First-principles data

With spin-polarised G0W0 from r2SCAN (with PBE+U's spin-orbit coupling added), we obtain for beta-CrO(OH) in Pmn2₁ a CBM spin splitting (G0W0+SOC, r²SCAN starting point) of 0.00 eV, a r2SCAN+G0W0 band gap with SOC of 3.80 eV and a spin-orbit-corrected offset of the lowest empty d level above EC in single-shot GW starting from r2SCAN of 0.00 eV.